Calculated properties

| formula | symmetry | method | ΔE to next VB (same spin) [eV] |
|---|---|---|---|
| Ra2ScWO6 | R-3m | r²SCAN+U | 2.31 |
| Rb2CaMnCl6 | Fm-3m | r²SCAN+U+rVV10 | 0.00 |